Calculated properties

crystal & space group & case & functional & remark & result \\
\hline
non-crystalline Ga-Zn oxide of metal composition Ga:Zn = 1:2 & - & Zn atom (neighbours O at 1.98, 2.09 and 2.10 Å; H at 1.75 Å; nearest metal Ga at 2.74 Å; 1.68 Å from the defect) at an O vacancy holding one H (charge 0; as H on metal; the missing O was bonded to 2 Ga and 1 Zn; nearest metals Zn at 1.7 Å, Ga at 2.1 Å, Ga at 2.1 Å, Ga at 3.4 Å and Zn at 3.4 Å) & r2SCAN & not checked against measurements; a learned potential made the glass; it may ionize in a larger cell; the isotropic part lacks core polarization; this form is never the stable one in HSE06 & ⁶⁷Zn Fermi contact coupling constant 39.7 MHz; ⁶⁷Zn hyperfine coupling A_xx (smallest-magnitude principal value) 34.5 MHz; intermediate-magnitude principal component of the zinc-67 hyperfine interaction 36.9 MHz; ⁶⁷Zn HFC tensor principal value of greatest magnitude 47.7 MHz \\
InGaZnO₄ & #10 & Mg-vacancy pair (Mg_Zn–V_Zn), ordered-cation model, N↑ − N↓ equivalent to 1 μB at q = -1 and 0 μB at q = -2 & HISS & one charge is never the lowest (negative U); this method missed its lab check & E(-/2-) - E_VBM 1.70 eV; E_CBM - E(-/2-) 2.34 eV \\
4H-SiC & - & Ca replacing C (Ca_C), 4H polytype, Ca on the hexagonal C site and relaxed off it, q = +3, 1 unpaired electron, carrier scattering excluded, averaged over directions & HSE06 (partly with r2SCAN force constants) + T-matrix and Boltzmann transport & the same calculation in r2SCAN missed its lab check on dopants that give free carriers; the defect's scattering is probably a little low; leaves out scattering by the defect's spin or reorientation; may not be converged in the phonon mesh; rough, as its electronic state depends on the k-points & defect concentration for a 10% reduction in lattice thermal conductivity at room temperature 1.7e+18 cm^-3; defect concentration for a 50% reduction in lattice thermal conductivity at room temperature 2.4e+19 cm^-3 \\
water-solvated Zn(OH)(H₂O)₂-SeH & - & initial state, bond at the dash not yet attacked & ωB97M-V/SMD//B3LYP-D4 & - & Wiberg bond order (WBO) of the zinc–selenium bond to the leaving group 0.39; intrinsic atomic orbital (IAO) charge on the Zn center 1.45 e; q_IAO(leaving Se) -0.79 e; HOMO energy level (E_HOMO) -8.636 eV; E_LUMO (possibly a diffuse state) 0.662 eV \\
cubic Y₂O₃ & - & Bi replacing Y (Bi_Y), Y site, CN = 6 (O), d_avg = 2.28 Å, M = 1 μB (q = -3), 0 μB (q = -4) & HISS & one charge is never the lowest (negative U); it has rearranged away from the named sites; the same atoms are lower as another defect; such values missed their lab check & structural relaxation energy of the q = -3 state from the atomic positions of the q = -4 state 1.07 eV; Huang–Rhys factor on the q = -3 potential energy surface, starting from the q = -4 structure 35; effective mode energy in charge state -3, one-dimensional -3/-4 configuration coordinate 25 meV; structural relaxation energy of the q = -4 state from the atomic positions of the q = -3 state 1.17 eV; Huang–Rhys factor on the q = -4 potential energy surface, starting from the q = -3 structure 39; effective mode energy in charge state -4, one-dimensional -3/-4 configuration coordinate 25 meV \\
zinc-blende GaAs & F-43m & Zn on Ga's site next to a vacancy of As, charge -1, spin 1/2, about Cs symmetry, nucleus: Ga with 4 As at 2.45 to 2.46 Å, 4.14 Å from the atom with the most spin, mean of 2 alike & HSE06 & this charge is never the stable one & local spin population from Voronoi analysis 0.028 electrons; s-orbital spin population in the atom's PAW sphere 0.009 electrons; atomic p spin population ρ_p (PAW sphere) 0.012 electrons; d contribution to the site's PAW-sphere spin magnetisation 0.003 electrons \\
α-cristobalite SiO2(101) with 4.9 single silanols per nm² & - & reaction O-Mo(NtBu)2(NMe2)* + H2O → O-Mo(NtBu)(NHtBu)(NMe2)(OH)* (addition across a double bond; following O-H* + Mo(NtBu)2(NMe2)2 → O-Mo(NtBu)2(NMe2)* + HNMe2; the grafted Mo is bonded to one O of the surface), 1.63 nm² cell & ωB97M-V//r2SCAN+rVV10 & not checked against measurements & activation energy from the adsorbed state 0.67 eV; transition-state energy relative to the separated reactants 0.01 eV; reverse activation energy 0.48 eV \\
amorphous multicomponent oxide with In, Ga and Zn cations in a mole ratio of 2:1:1 & - & Ga atom (with a share of the trapped electrons; neighbours O at 1.85, 1.85 and 1.99 Å; nearest metal Ga at 2.41 Å; 1.76 Å from the defect) at an O vacancy with one H 2.2 Å away (charge -1; as H on metal; the missing O was bonded to 1 In and 2 Ga; the metals nearest to the vacant site are Ga at 1.0 Å, Ga at 1.8 Å, In at 2.7 Å, In at 3.0 Å and Zn at 3.4 Å) & LAK on r2SCAN geometries & such values missed their lab check; a learned potential made the glass; metals trap two of the electrons, and in HSE06 such forms are almost never as stable as charge +1 & nuclear quadrupole coupling constant C_Q of ⁷¹Ga 26.5 MHz; electric-field-gradient (EFG) asymmetry η 0.34 \\